Calculated properties

At the RPBE at r2SCAN's lattice level, a Si-on-Y substitution neighboring a Zr-on-Y substitution (SiY–ZrY) in cubic Y2O3 [Ia-3] (charge -1, C1 symmetry) shows a mean separation of the defect's silicon atom from 2 neighbouring oxygen atoms of 1.732 Å.